Simulation summary

scalar-relativistic ωB97M-V run on free pair of neutral calcium and cobalt atoms, lowest state found, impact parameter b = 0, vs. Ecm (remark: not checked against measurements) finished: minimum interatomic separation R_min in a collision at 1000 eV = 0.503 Å, minimum interatomic separation R_min in a collision at 3000 eV = 0.3361 Å
r2SCAN run on a-InGaZnO (In:Ga:Zn = 2:1:1), Ga atom (bonded to 5 O; 2.35 Å from the defect) at interstitial H (charge -1; as a hydroxyl; nearest metals Zn at 2.1 Å, Zn at 2.3 Å, Ga at 2.3 Å, In at 2.7 Å and In at 3.0 Å) (remark: such values missed their lab check; a learned potential made the glass; it may ionize in a larger cell; metals trap two of the electrons, and in HSE06 such forms are almost never as stable as charge +1; the sign means little, as η is near 1) finished: ⁷¹Ga quadrupole coupling C_Q (eQV_zz/h) = -10.5 MHz, EFG asymmetry parameter η = 0.93
HSE06 on r²SCAN geometries run on a-InGaZnO (In:Ga:Zn = 5:1:6), O atom (bonded to 1 In and 3 Zn at 1.95 to 2.13 Å), undefected host, quenched structure no. 1 (remark: such values missed their lab check; a learned potential made the glass) finished: electric quadrupole coupling constant C_Q of the O-17 nucleus = -3.14 MHz
HSE06 ΔSCF on r²SCAN+rVV10 geometries run on p(2×2) asymmetric-dimer reconstruction of clean Si(100), Si atom (in SiH3; bonded to 3 H, and to Si of the surface; one of 2 alike) of reacted Si2H6 (split into 2 × SiH3 (on Si)), 0.85 nm⁻² coverage (remark: its lab check passed, but had no case like this; other products may be lower) finished: silicon 2p3/2 ionisation energy referred to the adsorbate-free surface's vacuum level after calibration against a single measured line = 104.94 eV, Si 2p3/2 binding energy shift relative to the substrate peak = 0.64 eV
rev-vdW-DF2 run on NO/HfN(100), Hf/N-terminated surface, surface cell area 1.03 nm² (remark: not checked against measurements) finished: average E_ads at 1.0 adsorbates/nm², negative for exothermic adsorption = -2.98 eV, average E_ads at 1.9 adsorbates/nm², negative for exothermic adsorption = -2.97 eV, average E_ads at 2.9 adsorbates/nm², negative for exothermic adsorption = -2.97 eV, average E_ads at 3.9 adsorbates/nm², negative for exothermic adsorption = -2.88 eV, average E_ads at 4.9 adsorbates/nm², negative for exothermic adsorption = -2.72 eV
LAK on r²SCAN geometries run on In2O3 (amorphous), In atom (bonded to 6 O; 3.26 Å from the defect) at interstitial H (charge -1; as H on metal; nearest metals In at 1.9 Å, In at 2.0 Å, In at 2.8 Å, In at 2.8 Å and In at 3.3 Å) (remark: such values missed their lab check, which had only other elements; a learned potential made the glass; usually not the lowest form at this charge) finished: indium-115 quadrupolar coupling C_Q = 145 MHz
r²SCAN with HSE06 band edges run on rhombohedral AlF3, Mo(i) center (remark: a lower state may be missing; the carriers may be the host's own; a charge may not be stable) finished: highest stable defect charge state = 4 e
ωB97M-V//ωB97X-D3(BJ) run on the gas-phase dissociation Zn(CH2SiMe3)Cl⁻ → Zn(CH2SiMe3)⁻ + Cl (remark: not checked against measurements) finished: dissociation energy D_0 = 3.97 eV
ωB97M-V/SMD//B3LYP-D4 with no outer waters run on [YF(H2O)7]2+ cation in aqueous media, dodecahedral geometry, singlet state finished: HOMO energy = -12.078 eV, E_LUMO (possibly a diffuse state) = 0.326 eV, implicit-solvent free energy of solvation = -932.7 kJ mol⁻¹, dipole moment about the center of mass = 7.30 D
r²SCAN+rVV10 run on (0001) face of ruthenium with 25% of its hcp hollows filled by oxygen in a 2×2 superstructure, C atom (bonded to H, 2 C and Ru, and to Ru of the surface) of intact adsorbed (benzene)(1,3-cyclohexadiene)ruthenium, 0.99 nm⁻² coverage finished: r(C-H) = 1.15 Å, bonded C–C distance = 1.44 Å, r(C-Ru) = 2.12 Å, C–Ru(surf) bond length = 2.40 Å, vertical distance above the highest heavy atom of the adsorbate-free surface = 1.2 Å
DD-RSH-CAM run on cubic TiSrO3 in Pm-3m, cubic, Ru(i) center finished: nearest-neighbour Ru–O distance, charge state +4 = 1.88 Å, nearest-neighbour Ru–O distance, charge state +3 = 1.91 Å, nearest-neighbour Ru–O distance, charge state +2 = 1.99 Å, nearest-neighbour Ru–O distance, charge state +1 = 2.00 Å, nearest-neighbour Ru–O distance, charge state 0 = 2.09 Å
ωB97M-V/SMD//B3LYP-D4 run on second transition state for Si–N bond cleavage in Si(OH)3-NHCH3 (SiCN cluster model) by H3PO4 in aqueous solution, 3 further explicit waters, etchant at 1 mol/L, associative path; at this point: Si-N breaks and H transfer finished: Wiberg index of the scissile Si–N bond to the leaving group = 0.10, q_IAO(central Si) = 1.93 e, charge of the departing N atom in the intrinsic atomic orbital basis = -0.69 e
rev-vdW-DF2//r²SCAN+rVV10 run on clean TiN(100) surface, reaction PhNMe2 → C8H10N* + H* (by C-H scission, with the H going to the surface's N; PhNMe2 = N,N-dimethylaniline), 1.16 nm² supercell (remark: r2SCAN+rVV10 missed its lab check on barriers) finished: ETS − EIS, with the adsorbed state as initial state (IS) = 1.43 eV, transition-state energy relative to the separated reactants = 0.23 eV
r²SCAN + Boltzmann transport with a constant relaxation time run on cubic HgCsCl3 in Pm-3m, cubic, structure optimized with r2SCAN (remark: this method missed its lab check on Hall coefficients for a constant mean free path; without dispersion, so weakly bound layers or chains may lie too far apart; its Fermi surface is small, so slight doping could change this greatly; it has a gap, or nearly one, in some functional, so may be no metal; may not be converged) finished: ordinary low-field Hall coefficient RH at 295 K (negative for electrons) = -1430 ×10⁻¹⁰ m³/C
r2SCAN run on HfO2 in Pca21, orthorhombic, N(O)-H(i) associate, most favourable atomic arrangement for each defect charge (remark: not checked against measurements) finished: P_min (q = -2, EF at VBM), lowest principal value of the elastic dipole tensor Pij (P > 0 for expansion) = 1.8 eV, elastic dipole tensor, middle principal component, q = -2, EF at VBM, positive if the defect expands the lattice = 10.5 eV, most positive principal value of the elastic dipole tensor for charge state -2, Fermi level pinned at the VBM (positive for an expansive defect) = 15.7 eV
RPBE//rev-vdW-DF2 run on the reaction Al(CH3CH(CH2)CH3)Br2* → AlBr2* + CH3CH(CH2)CH3* on Al-terminated Al3Ta(110) finished: forward barrier Ea,fwd, referenced to the adsorbed reactant = 0.50 eV, energy of the activated complex relative to the reactant in the gas phase = -0.48 eV